With r2SCAN + SOC, we obtain for CaZn<sub>2</sub>Al<sub>2</sub> [I4/mmm, tetragonal] (remark: not checked against measurements) a ballistic-limit conductance per cross-sectional area, current crossing the (001) plane of 0.569 ×10¹⁵ S/m², a ballistic-limit conductance per cross-sectional area, current crossing the (100) plane of 0.633 ×10¹⁵ S/m², a ballistic-limit conductance per cross-sectional area, current crossing the (110) plane of 0.634 ×10¹⁵ S/m², a ballistic-limit conductance per cross-sectional area, current crossing the (101) plane of 0.657 ×10¹⁵ S/m², a ballistic-limit conductance per cross-sectional area, current crossing the (111) plane of 0.642 ×10¹⁵ S/m² and an average Sharvin conductance per unit area over all plane orientations of 0.637 ×10¹⁵ S/m².